DFT results

Q: What does transition-state theory on optB88-vdW//r2SCAN+rVV10 give for TiI4 adsorbed on a full inhibitor layer of butanethiol (bound by BuSH → C4H9S* + ½ H2; 5.7 per nm²), less one molecule per cell, on clean Ru(0001) surface (1.57 nm² cell) (remark: not checked against measurements; the adsorbed precursor is ionized, so this holds only at about one per cell; with estimated vibrations)?
A: The Ea(molecular desorption, 400 °C) in the Arrhenius rate law is 1.00 eV, the log10 of the molecular desorption rate constant in s⁻¹ at 250 °C is 7.7, the log10 of the molecular desorption rate constant in s⁻¹ at 400 °C is 9.9 and the log10 of the molecular desorption rate constant in s⁻¹ at 550 °C is 11.2.

Q: What does r2SCAN+rVV10 give for the reaction O-H* + Hf(NEtMe)4 → O-Hf(NEtMe)3* + HNEtMe (Hf(NEtMe)4 = tetrakis(ethylmethylamido)hafnium) on hydroxylated monoclinic HfO2(-111), with 2.3 terminal OH and 2.3 bridging OH per nm² (1.31 nm² cell)?
A: The H–N separation at the saddle point for the bond that forms is 1.45 Å, the Hf–O separation at the saddle point for the bond that forms is 2.77 Å, the O–H separation at the saddle point for the bond that breaks is 1.13 Å, the Hf–N separation at the saddle point for the bond that breaks is 2.28 Å, the lower bound on the saddle-point imaginary frequency is 400 cm⁻¹ and the ZPE contribution to the energy of the transition state measured from the separated reactants is 0.16 eV.

Q: What does r2SCAN+rVV10 give for the reaction [C3H5O]* + Ru(EtCp)2 → EtCp* + [C3H5O]Ru(EtCp)* (Ru(EtCp)2 = bis(ethylcyclopentadienyl)ruthenium) at a full inhibitor layer of acetone (bound by acetone → C3H5O* + ½ H2; 3.4 per nm²) on clean TiN(100) (1.78 nm² cell) (remark: not checked against measurements; from a constrained structure, not a true saddle)?
A: The ETS relative to the separated reactants is 4.31 eV and the activation barrier from the adsorbed state is 5.01 eV.

Task: estimate the r2SCAN+rVV10 result for the reaction Ru(tmm)(CO)3 → Ru(tmm)(CO)2* + CO* (Ru(tmm)(CO)3 = tricarbonyl(trimethylenemethane)ruthenium) at a full inhibitor layer of 1,3-diisopropylimidazol-2-ylidene (bound by IiPr → IiPr*; 1.3 per nm²), less one molecule per cell, on clean Cu(111) surface (1.48 nm² cell) (remark: not checked against measurements).
Answer: ETS relative to the separated reactants -0.72 eV, activation barrier from the adsorbed state 0.40 eV, inhibitor-induced shift in transition-state energy (inhibited minus uninhibited surface, each at its best site) -0.10 eV and final-state energy with products adsorbed, relative to reactants at infinite separation -1.76 eV

Task: estimate the r2SCAN+rVV10 result for the reaction F* + Hf(MeCp)2Me(OMe) → OMe* + Hf(MeCp)2MeF (Hf(MeCp)2Me(OMe) = methoxo(methyl)bis(methylcyclopentadienyl)hafnium) on amorphous Al2O3 with 7.2 F per nm² (2.22 nm² cell) (remark: not checked against measurements; one patch of a glass that a learned potential made; the slab has a lower form).
Answer: final-state energy with products adsorbed, relative to reactants at infinite separation -1.38 eV, E(separated products) − E(separated reactants) -0.06 eV and ΔE_des (gaseous product) 1.32 eV

Q: What does optB88-vdW//r2SCAN+rVV10 give for the reaction O-H* + Mn(EtCp)2 → O-Mn(EtCp)* + EtCpH (Mn(EtCp)2 = bis(ethylcyclopentadienyl)manganese) on methylated amorphous SiO2 (a model of SiOCH), with 2.8 Si-CH3 and 1.4 OH per nm² (1.45 nm² cell) (remark: not checked against measurements; one patch of a glass that a learned potential made; the gas's spin state is unsure; the slab may have a lower form)?
A: The final-state energy with products adsorbed, relative to reactants at infinite separation is -1.65 eV, the E(separated products) − E(separated reactants) is -0.62 eV and the reaction energy from the separated reactants to the separated products, with the surface annealed is -0.81 eV.

Task: estimate the transition-state theory on rev-vdW-DF2//r2SCAN+rVV10 result for the reaction Ru(EtCp)2 → Ru(EtCp)* + EtCp* (Ru(EtCp)2 = bis(ethylcyclopentadienyl)ruthenium) at a full inhibitor layer of aniline (bound by aniline → C6H6N* + ½ H2; 2.7 per nm²) on clean W(110) surface (1.48 nm² cell, gas at 10 Pa) (remark: not checked against measurements; a structure isn't fully relaxed; from a constrained structure, not a true saddle; with estimated vibrations).
Answer: log10 of the first-order rate constant for reaction of the adsorbed species, in s⁻¹, at 250 °C -33.0